{"formula": "clean Ru(0001) surface versus an a-HfO2 surface with 6.7 OH groups per nm²", "case": "initial uptake of (cyclopentadienyl)tris(dimethylamido)hafnium after the inhibitor butanoic acid (100 Pa; a layer with a one-molecule gap in each cell wherever it stays), precursor supplied at 10 Pa", "xc": "transition-state theory on optB88-vdW//r²SCAN+rVV10 (no better than guessing on published processes)", "remark": "r2SCAN+rVV10 missed its lab check on sticking probabilities; first steps on ideal surfaces, not a film's selectivity; one patch of a glass that a learned potential made; this approach missed its lab check on selectivity; uptake on HfO2 is rough; uptake on Ru(0001) may be too low", "log10 of the uptake rate on Ru(0001) over that on HfO2 (150 °C)": -48.6}